Calculated properties

the reaction 2 MoOF4(g) + 3/2 CH3OH(g) → Mo(s) + MoO2F2(g) + 3/2 CO(g) + 6 HF(g); CCSD(T) with measured sublimation enthalpies; reaction enthalpy at 298 K: 1.25 eV
reaction Ru(PhEt)(chd)(g) + 1/9 (CH3)3CNH2(g) → Ru(s) + 43/9 CH3CCH(g) + 1/9 HCN(g), PhEt: ethylbenzene, chd: 1,3-cyclohexadiene; CCSD(T) with measured sublimation enthalpies; reaction enthalpy at 298 K: 7.58 eV